Computed values

formula, symmetry, functional, remark, result
YScGe, P4/nmm, PET-OMat-S (machine-learned potential), -, VRH shear modulus G 44.21 GPa; polycrystalline Young's modulus (Hill) 109.0 GPa; stiffness matrix element C11 110.3 GPa; stiffness matrix element C12 47.64 GPa; stiffness matrix element C13 38.50 GPa; stiffness matrix element C33 144.8 GPa
AgAlZr₆, #123, PET-OMat-S (machine-learned potential), -, VRH shear modulus G 40.00 GPa; polycrystalline Young's modulus (Hill) 104.6 GPa; stiffness matrix element C11 127.9 GPa; stiffness matrix element C12 72.36 GPa; stiffness matrix element C13 70.46 GPa; stiffness matrix element C33 131.7 GPa
O₂Ti₅Zr, #44, SevenNet-l3i5 (machine-learned potential), "doubtful: the cells may differ in a second way, such as a distortion that only some of them made, so their differences needn't come from the stated change", VRH shear modulus G 46.11 GPa; polycrystalline Young's modulus (Hill) 121.6 GPa; ω_max(Γ) of the simulation cell 388.4 cm⁻¹
V3PtN, Pm-3m, PET-OMAD-S (machine-learned potential), -, VRH shear modulus G 87.96 GPa; polycrystalline Young's modulus (Hill) 236.0 GPa; stiffness matrix element C11 428.1 GPa; stiffness matrix element C12 158.6 GPa; stiffness matrix element C44 65.69 GPa; ν_VRH 0.342
PdTiZr, #129, MACE-MPA-0 (machine-learned potential), -, VRH shear modulus G 35.23 GPa; polycrystalline Young's modulus (Hill) 96.47 GPa; stiffness matrix element C11 163.1 GPa; stiffness matrix element C12 86.10 GPa; stiffness matrix element C13 113.6 GPa; stiffness matrix element C33 159.3 GPa
GeO₄Ti, #26, DFT (PBEsol), -, VRH shear modulus G 26.30 GPa; polycrystalline Young's modulus (Hill) 56.14 GPa; ν_VRH 0.067; longitudinal sound velocity vl (polycrystalline) 3.841 km s⁻¹; S-wave velocity of the polycrystalline material 2.616 km s⁻¹
AgBaGe₂Zn, #119, PET-OMAD-S (machine-learned potential), -, VRH shear modulus G 32.54 GPa; polycrystalline Young's modulus (Hill) 82.96 GPa; stiffness matrix element C11 107.8 GPa; stiffness matrix element C12 28.02 GPa; stiffness matrix element C13 45.71 GPa; stiffness matrix element C33 98.30 GPa
Br₆IrK₂Li, #164, PET-OMat-S (machine-learned potential), -, VRH shear modulus G 8.68 GPa; polycrystalline Young's modulus (Hill) 20.77 GPa; stiffness matrix element C11 20.30 GPa; stiffness matrix element C12 7.17 GPa; stiffness matrix element C13 5.05 GPa; stiffness matrix element C33 27.82 GPa
Cs2KOCl, P4/mmm, SevenNet-l3i5 (machine-learned potential), -, VRH shear modulus G 6.33 GPa; polycrystalline Young's modulus (Hill) 16.65 GPa; stiffness matrix element C11 28.53 GPa; stiffness matrix element C12 7.47 GPa; stiffness matrix element C13 6.76 GPa; stiffness matrix element C33 36.41 GPa
InGaAs2O8, Immm, MACE-MPA-0 (machine-learned potential), -, VRH shear modulus G 87.00 GPa; polycrystalline Young's modulus (Hill) 223.0 GPa; ω_max(Γ) of the simulation cell 749.0 cm⁻¹; energy relative to the composition-weighted average of GaAsO₄ and InAsO₄ in their Cmmm forms 18.70 meV/atom; ν_VRH 0.282; longitudinal sound velocity vl (polycrystalline) 6.969 km s⁻¹
ClINa₂, #122, DFT (PBEsol), -, VRH shear modulus G 1.78 GPa; polycrystalline Young's modulus (Hill) 5.11 GPa; stiffness matrix element C11 16.46 GPa; stiffness matrix element C12 13.94 GPa; stiffness matrix element C13 13.59 GPa; stiffness matrix element C33 13.07 GPa
Hg₂MgTe₅Zn₂, #44, MACE-MPA-0 (machine-learned potential), -, VRH shear modulus G 15.34 GPa; polycrystalline Young's modulus (Hill) 40.52 GPa; ν_VRH 0.321; longitudinal sound velocity vl (polycrystalline) 3.140 km s⁻¹; S-wave velocity of the polycrystalline material 1.613 km s⁻¹; Debye characteristic temperature from elastic data 166.6 K
BaCd3Sn2O8, Pm, DFT (PBEsol), -, VRH shear modulus G 30.93 GPa; polycrystalline Young's modulus (Hill) 86.03 GPa; ω_max(Γ) of the simulation cell 576.5 cm⁻¹; energy relative to the composition-weighted average of Ba₂SnO₄ and Cd₂SnO₄ in their Pbam forms 26.08 meV/atom; ν_VRH 0.391; longitudinal sound velocity vl (polycrystalline) 4.849 km s⁻¹
Ru₃Ti₂Y, #123, PET-OMat-S (machine-learned potential), -, VRH shear modulus G 69.66 GPa; polycrystalline Young's modulus (Hill) 183.0 GPa; stiffness matrix element C11 293.7 GPa; stiffness matrix element C12 95.49 GPa; stiffness matrix element C13 103.0 GPa; stiffness matrix element C33 280.8 GPa
ruthenium tetraphosphide (RuP₄), #20, LDA+U, -, VRH shear modulus G 113.5 GPa; polycrystalline Young's modulus (Hill) 278.3 GPa; ν_VRH 0.226; longitudinal sound velocity vl (polycrystalline) 8.060 km s⁻¹; S-wave velocity of the polycrystalline material 4.793 km s⁻¹
Al₃Au₂HfNiTi₂, #38, MACE-MPA-0 (machine-learned potential), -, VRH shear modulus G 43.29 GPa; polycrystalline Young's modulus (Hill) 117.3 GPa; ν_VRH 0.355; longitudinal sound velocity vl (polycrystalline) 4.625 km s⁻¹; S-wave velocity of the polycrystalline material 2.193 km s⁻¹; Debye characteristic temperature from elastic data 288.2 K
Sc4SnO8, C2/m, DFT (PBEsol), -, VRH shear modulus G 52.35 GPa; polycrystalline Young's modulus (Hill) 136.1 GPa; ν_VRH 0.300; longitudinal sound velocity vl (polycrystalline) 6.503 km s⁻¹; S-wave velocity of the polycrystalline material 3.475 km s⁻¹
Mg3HgO4, P3m1, DFT (PBEsol), doubtful: two programs disagree under PBEsol, VRH shear modulus G 28.81 GPa; polycrystalline Young's modulus (Hill) 79.57 GPa; stiffness matrix element C44 19.09 GPa; ν_VRH 0.381; longitudinal sound velocity vl (polycrystalline) 5.293 km s⁻¹; S-wave velocity of the polycrystalline material 2.322 km s⁻¹
CaSn₃Te₄, #221, PET-OMAD-S (machine-learned potential), -, VRH shear modulus G 21.73 GPa; polycrystalline Young's modulus (Hill) 55.09 GPa; ω_max(Γ) of the simulation cell 170.4 cm⁻¹; energy relative to the composition-weighted average of SnTe and CaTe in their Fm3̄m forms 8.130 meV/atom; ν_VRH 0.268; longitudinal sound velocity vl (polycrystalline) 3.370 km s⁻¹
MoNb, Fd-3m, PET-OMAD-S (machine-learned potential), -, VRH shear modulus G 59.66 GPa; polycrystalline Young's modulus (Hill) 163.0 GPa; stiffness matrix element C11 320.3 GPa; stiffness matrix element C12 143.7 GPa; stiffness matrix element C44 45.66 GPa; ν_VRH 0.366
barium hexafluorosilicate (BaSiF₆), #225, PET-MAD-S 1.6 (machine-learned potential), -, VRH shear modulus G 11.68 GPa; polycrystalline Young's modulus (Hill) 32.63 GPa; stiffness matrix element C11 118.4 GPa; stiffness matrix element C12 20.01 GPa; stiffness matrix element C44 1.65 GPa; ν_VRH 0.397
NSnZr₂, #194, MACE-MPA-0 (machine-learned potential), -, VRH shear modulus G 77.65 GPa; polycrystalline Young's modulus (Hill) 201.4 GPa; stiffness matrix element C11 265.7 GPa; stiffness matrix element C12 115.6 GPa; stiffness matrix element C13 120.7 GPa; stiffness matrix element C33 242.4 GPa
Al₂BN₂P, #44, PET-OMat-S (machine-learned potential), -, VRH shear modulus G 98.01 GPa; polycrystalline Young's modulus (Hill) 246.8 GPa; ν_VRH 0.259; HV (empirical estimate) 14.80 GPa; longitudinal sound velocity vl (polycrystalline) 9.974 km s⁻¹; S-wave velocity of the polycrystalline material 5.688 km s⁻¹
TaNbRu3Co3, P4mm, DFT (PBEsol), -, VRH shear modulus G 134.9 GPa; polycrystalline Young's modulus (Hill) 348.8 GPa; stiffness matrix element C11 396.5 GPa; stiffness matrix element C12 219.9 GPa; stiffness matrix element C13 226.3 GPa; stiffness matrix element C33 390.7 GPa